First-principles data

We ran spin-polarized r2SCAN+rVV10 on geometries relaxed without spin on the TiN/o-Hf0.5Zr0.5O2/TiN stack in short circuit ((001)-oriented Pca2_1 film, Ti-terminated (111) electrodes) (8 cation planes thick, ordered alloy, rock-salt TiN strained to fit the film, abrupt single-domain model, polarization counted from cubic fluorite, polarized from bottom to top, with one added O atom between cation planes 5 and 6 from the bottom, one per 79 Å², neutral cell) (remark: not checked against measurements; the added atom left the layer that it was put in; the film became distorted at an interface) and found that its formation energy of the added O (relative to O2 at 0 K, uncorrected) is -4.93 eV.